Formula; Space group; Case; Method; Remark; Result
orthorhombic WMnB(102) surface; Pnma; -; r2SCAN; -; E_surf 3.25 J m⁻²
cubic Y3InO6; Ia-3; -; r2SCAN; -; "density ρ 5.47 g/cc; formation energy ΔE_cp relative to the most competing phases 30 meV per atom; E_coh 6.52 eV per atom"
hexagonal CaC6; P63/mmc; without spin polarization; r2SCAN+rVV10; -; cell volume per atom 10.3 Å³/atom
GaSe with 10^17.6 zinc dopant atoms per cubic centimetre, synthesized at 900 °C with the anion share set to 0.9; -; -; r2SCAN; in holes, at the solubility limit; log10 of the doping limit in cm⁻³ 17.76
monoclinic NdThP3Se; P21/m; -; PBEsol; -; "area-weighted mean surface energy from the Wulff construction 0.64 J m⁻²; proportion of the equilibrium particle surface occupied by the dominant facet type 47 %; flatness of the Wulff construction 1.95; elongation of the equilibrium crystal shape 1.09; Wulff shape sphericity Ψ 0.81; formation energy of a 5-nanometer particle -1.169 eV per atom"
tetragonal Ca2FeO3Cl; P4/nmm; -; r2SCAN+U+rVV10; -; magnetic moment per atom 0.00 μ_B/atom
Ir(111) at +0.4% strain; -; -; RPBE; -; "d-band center ε_d -2.15 eV; lowest energy of exchange with the subsurface layer 0.00 eV; OH adsorption energy relative to the scaling line 0.18 eV"
tetragonal NbSBr; I-4m2; -; r2SCAN; -; "density ρ 4.94 g/cc; E_coh 4.79 eV per atom"
monoclinic CoSbS; P21/c; -; r2SCAN+rVV10; -; ΔH_f -0.39 eV per atom
tetragonal Ca26AgS27; I4/mmm; -; r2SCAN; the magnetic order is undecided; "max. atomic moment 0.25 Bohr magnetons; spontaneous magnetization 0.01 T"
MoS2 with 10^19 niobium dopant atoms per cubic centimetre, synthesized at 700 °C with the anion share set to 0.6; -; -; HSE06 defect energies in mass action; an upper limit; compensating charge density (log10 of the value in cm⁻³) 12
orthorhombic Rh3Si2Te4; Pbca; -; r2SCAN+rVV10; -; ΔH_f -0.40 eV per atom